Cu2MnTe2 [P-4m2]; r2SCAN+rVV10; net magnetization: 0.0 μB/atom
Mo4BP3 [Cmcm]; DFT-r2SCAN; net magnetization: 0.0 μB/atom
Lu2Cd3S6 [C2/m]; r2SCAN+rVV10; net magnetization: 0.0 μB/atom
ScBe2 [P6/mmm]; DFT-r2SCAN; net magnetization: 0.0 μB/atom